{"compound": "Fe4CoTl5", "space_group": "P4/mmm", "method": "LDA", "volume [Å^3/atom]": 16}
{"compound": "BaSr2Li4", "space_group": "Immm, no. 71", "method": "r2SCAN", "volume [Å^3/atom]": 40}